An O atom (bonded to 2 In and 1 Ga; 2.87 Å from the defect) at an O vacancy holding one H (charge +1; as H on metal; the missing O was bonded to 1 In, 1 Ga and 1 Zn; nearest metals Ga at 2.0 Å, In at 2.1 Å, Zn at 2.7 Å, In at 3.1 Å and Ga at 3.4 Å) in amorphous InGaZnO4 quenched at 270 K/ps was studied in r2SCAN (remark: not checked against measurements; a learned potential made the glass; without the cell's charged background, about 0.2 eV higher per unit of positive charge; with the core hole its sign may differ), where its O 1s binding energy shift in the initial-state approximation, relative to the O mean in the pristine film equals 0.10 eV and its initial-state oxygen 1s core-electron binding energy minus that of the same atom without the defect equals 0.10 eV.